Within r2SCAN+rVV10, an isolated slab with 8 metal-atom layers built from bulk P42/nmc Hf0.5Zr0.5O2 in the (112) orientation (indexed on a 3.6 × 3.6 × 5.2 Å cell, Hf and Zr in alternate planes, 2×1 cell, bare) (remark: not checked against measurements; it may have no barrier to the lower form; only metastable) is found to have a σ_surf along the 10.12 Å cell vector (tension-positive convention) of -2.30 N/m, a tension-positive surface stress at right angles to the cell's 10.12 Å side of 6.21 N/m and an absolute off-diagonal component of the surface stress tensor, with one axis along the 10.12 Å cell edge of 0.01 N/m.